Simulation summary

crystal & case & theory & remark & result \\
\hline
Si-O scission by H$_3$PO$_4$(aq) in Si(OH)$_3$-OGa(OH)$_2$(H$_2$O) (Ga silicate cluster) & microsolvated by 3 extra waters, 1 mol/L etchant, associative route & LC-ωPBE-D3(BJ)/SMD//B3LYP-D4 & this method missed its lab check; the metal has fewer neighbors than in many solids, so may react far more easily than its film; the metal may hold too few waters; forms with a further bridge, which can be much lower, were left out & largest free energy barrier at 25 °C measured from the reactants or any preceding minimum 55.9 kJ mol⁻¹; decadic logarithm of the Eyring–Polanyi rate per bond in s⁻¹ at 25 °C with etchant at 1 mol dm⁻³ 3.0 \\
hydrolysis of the Si–C bond in Si(OH)$_3$-CH$_2$SiH$_3$ (a cluster model of SiC or SiCO) by water in aqueous solution & alternative associative route rather than the lowest found, in neat water with 2 additional explicit waters & DLPNO-CCSD(T)/CBS//B3LYP-D4 plus ωB97M-V/SMD solvation & this method missed its lab check & largest free energy barrier at 25 °C measured from the reactants or any preceding minimum 203.7 kJ mol⁻¹ \\
the aqueous oxidation of the Ga-As bond of Ga(OH)2(H2O)-AsH2 (a cluster model of GaAs) by H2O2 & 4 further explicit waters, etchant at 1 mol/L, multistep oxidation & LC-ωPBE-D3(BJ)/SMD//B3LYP-D4 & this method missed its lab check; the metal has fewer neighbors than in many solids, so may react far more easily than its film; the metal may hold too few waters; ωB97M-V's barriers on metals are below measured ones & largest free energy barrier at 25 °C measured from the reactants or any preceding minimum 127.1 kJ mol⁻¹; decadic logarithm of the Eyring–Polanyi rate per bond in s⁻¹ at 25 °C with etchant at 1 mol dm⁻³ -9.5 \\
aqueous Si-O scission with HF as the etching species (Si(OH)$_3$-OSiH$_3$ cluster for SiO$_2$) & no further explicit waters, etchant at 1 mol/L, associative path & DLPNO-CCSD(T)/CBS//B3LYP-D4 plus ωB97M-V/SMD solvation & this method missed its lab check & largest free energy barrier at 25 °C measured from the reactants or any preceding minimum 107.4 kJ mol⁻¹; decadic logarithm of the Eyring–Polanyi rate per bond in s⁻¹ at 25 °C with etchant at 1 mol dm⁻³ -6.0 \\
aqueous Si-O scission with H$_3$PO$_4$ as the etching species (Si(OH)$_3$-OSi(OH)$_3$ cluster for SiO$_2$) & microsolvated by 3 extra waters, 1 mol/L etchant, associative route & LC-ωPBE-D3(BJ)/SMD//B3LYP-D4 & this method missed its lab check & largest free energy barrier at 25 °C measured from the reactants or any preceding minimum 73.6 kJ mol⁻¹; decadic logarithm of the Eyring–Polanyi rate per bond in s⁻¹ at 25 °C with etchant at 1 mol dm⁻³ -0.1 \\
the aqueous cleavage of the Si-H bond of Si(OSiH3)3-H (a cluster model of silicon's native oxide) by water (helped by F⁻) & 3 further explicit waters, etchant at 1 mol/L, associative path & ωB97M-V/SMD//B3LYP-D4 & this method missed its lab check & largest free energy barrier at 25 °C measured from the reactants or any preceding minimum 92.2 kJ mol⁻¹; decadic logarithm of the Eyring–Polanyi rate per bond in s⁻¹ at 25 °C with etchant at 1 mol dm⁻³ -3.4; common logarithm of the per-bond second-order rate constant k$_2$ in L mol⁻¹ s⁻¹ (Eyring theory, 25 °C, infinite dilution) -3.4 \\
Si-O hydrolysis step in acidic wet etching of SiO$_2$ (modeled by the Si(OH)F$_2$-OSiH$_3$ cluster) with aqueous H$_3$O⁺ & microsolvated by 3 extra waters, 1 mol/L etchant, associative route & DLPNO-CCSD(T)/CBS//B3LYP-D4 plus ωB97M-V/SMD solvation & this method missed its lab check; probably too high, as the hydronium must stay beside the bond & largest free energy barrier at 25 °C measured from the reactants or any preceding minimum 82.8 kJ mol⁻¹; decadic logarithm of the Eyring–Polanyi rate per bond in s⁻¹ at 25 °C with etchant at 1 mol dm⁻³ -1.7 \\
the aqueous cleavage of the Si-Cl bond of Si(OH)3-Cl by water & 3 further explicit waters, in pure water, an alternative to the lowest path found, direct path with no adduct & PBE0-D3(BJ)/SMD//B3LYP-D4 & this method missed its lab check & largest free energy barrier at 25 °C measured from the reactants or any preceding minimum 46.2 kJ mol⁻¹ \\
the aqueous cleavage of the In-O bond of In(OH)F(H2O)-OIn(OH)2(H2O) (a cluster model of In2O3) by water & 3 further explicit waters, in pure water, hydrolysis & LC-ωPBE-D3(BJ)/SMD//B3LYP-D4 & this method missed its lab check; the metal has fewer neighbors than in many solids, so may react far more easily than its film; the metal may hold too few waters; ωB97M-V's barriers on metals are below measured ones; forms with a further bridge, which can be much lower, were left out & largest free energy barrier at 25 °C measured from the reactants or any preceding minimum 46.7 kJ mol⁻¹; log10 of the per-bond transition state theory rate in s⁻¹ at 25 °C in pure H2O 4.6 \\
aqueous cleavage of the Si-H bond of Si(SiH3)(CH3)(OH)-H (a cluster model of silicon with carbon) by F⁻ & microsolvated by 3 extra waters, 1 mol/L etchant, associative route & DLPNO-CCSD(T)/CBS//B3LYP-D4 plus ωB97M-V/SMD solvation & this method missed its lab check & largest free energy barrier at 25 °C measured from the reactants or any preceding minimum 92.9 kJ mol⁻¹; decadic logarithm of the Eyring–Polanyi rate per bond in s⁻¹ at 25 °C with etchant at 1 mol dm⁻³ -3.5 \\
aqueous Y-O scission with HF as the etching species (YF$_2$(H$_2$O)-OY(OH)$_2$(H$_2$O) cluster for Y$_2$O$_3$) & with 3 more explicit water molecules and 1 mol dm⁻³ etchant, entering group attaches to the metal first, not the most favourable route found & LC-ωPBE-D3(BJ)/SMD//B3LYP-D4 & this method missed its lab check; the metal has fewer neighbors than in many solids, so may react far more easily than its film; the metal may hold too few waters; ωB97M-V's barriers on metals are below measured ones; forms with a further bridge, which can be much lower, were left out & largest free energy barrier at 25 °C measured from the reactants or any preceding minimum 45.7 kJ mol⁻¹ \\
Si–O bond-breaking step in the wet etching of SiO$_2$ (modeled by the Si(OSiH$_3$)(OH)$_2$-OSiH$_3$ cluster) by aqueous HF with H$_3$PO$_4$ & explicit solvation by 3 extra waters, 1 molar etchant in preassociated form, associative channel & r2SCAN-D4/SMD//B3LYP-D4 & this method missed its lab check & largest free energy barrier at 25 °C measured from the reactants or any preceding minimum 53.4 kJ mol⁻¹; log₁₀(k$_{TST}$/s⁻¹) per bond (25 °C, [preassociated etchant] = 1 M) 3.4 \\